When Sc5Pd4Al in P4/mmm is calculated with HSE06, the density of electronic states g(E) within roughly 0.2 eV on either side of the Fermi level is 0.458 states/eV per atom.
When an isolated sheet of TiSn2S2Se4 in C2/m (N = 2 layers) is calculated with rVV10, the density of electronic states g(E) within roughly 0.2 eV on either side of the Fermi level is 0.241 states/eV per atom.